K3Mg2Cr2F12 (C2/c) by a test of r2SCAN+U's magnetic order (no splitting calculated) => mean AM spin splitting at the HSE06 level 0.000 eV
KCu2ClF5 (Cc) by a study of an altermagnet's splitting in HSE06 (with r2SCAN's k-mesh correction) (remark: from a coarse k-mesh) => mean AM spin splitting at the HSE06 level 0.217 eV
Li2MnOS (Pmma) by a test of r2SCAN's magnetic order (no splitting calculated) => mean AM spin splitting at the HSE06 level 0.000 eV
LiAgCoF6 (Pc) by a study of an altermagnet's splitting in HSE06 (with r2SCAN's k-mesh correction) (remark: from a coarse k-mesh) => mean AM spin splitting at the HSE06 level 0.043 eV
Mn2TeO6 (P42/mnm) by a test of r2SCAN+U's magnetic order (no splitting calculated) => mean AM spin splitting at the HSE06 level 0.000 eV
MnClF (Pmn21) by a study of an altermagnet's splitting in HSE06 (with r2SCAN+U+rVV10's k-mesh correction) (remark: from a coarse k-mesh) => mean AM spin splitting at the HSE06 level 0.057 eV
KTcF6 (P42/mcm) by a study of an altermagnet's splitting in HSE06 (with r2SCAN+rVV10's k-mesh correction) => mean AM spin splitting at the HSE06 level 0.001 eV
ytterbium chromite orthochromite by a study of an altermagnet's splitting in HSE06 (with r2SCAN+U's k-mesh correction) => mean AM spin splitting at the HSE06 level 0.018 eV
Mn2O(PO4) (C2/c) by a test of r2SCAN+U's magnetic order (no splitting calculated) => mean AM spin splitting at the HSE06 level 0.000 eV
CrTcI7 (P42/m) by a test of r2SCAN+rVV10's magnetic order (no splitting calculated) => mean AM spin splitting at the HSE06 level 0.000 eV
sodium nickelate (Cc) by a test of r2SCAN+U's magnetic order (no splitting calculated) => mean AM spin splitting at the HSE06 level 0.000 eV
CrThO3 (Pnma) by a study of an altermagnet's splitting in HSE06 (with r2SCAN+U's k-mesh correction) (remark: from a coarse k-mesh) => mean AM spin splitting at the HSE06 level 0.009 eV